GGA-PBEsol gives SrZrPd2 (space group P4/mmm) (-0.5% biaxial strain in the (001) plane) (remark: doubtful: the k-mesh, or the interpolation on it, may be too coarse; without LO-TO splitting) a top optical phonon of 181 cm-1.